| formula | case | theory | remark | integrated IR intensity of a single line as high as the loss peak, per cell [km/mol] |
|---|---|---|---|---|
| β-Si3N4(0001) with NH2 and NH coverages of 6.0 and 6.0 nm⁻² | loss peak (mostly the antisymmetric N-H stretch of hydrogen-bonded NH2 bonded to Hf and Si) in the infrared difference spectrum (after less before, reacting groups only, field normal to the surface, 20 cm-1 line width) of the step N-HfCl3* + N2H4 → N-HfCl2(NHNH2)* + HCl (earlier: HfCl4 binds at N-H and loses Cl as HCl), 1.5 nm² cell | r2SCAN+rVV10 | not checked against measurements; the product may have lower forms | 24 |
| (101) surface of α-cristobalite SiO2 with 4.9 Q³ silanols/nm² | loss peak (mostly the symmetric C-H stretch of CH3 bonded to Si) in the infrared difference spectrum (after less before, reacting groups only, field normal to the surface, 20 cm-1 line width) of the step O-SiMe3* + BCl3 → O-BCl2* + SiMe3Cl (earlier: SiMe3(NMe2) binds at O-H and loses NMe2 as HNMe2), 1.6 nm² cell | r2SCAN+rVV10 | not checked against measurements; the product may have lower forms | 2.1 |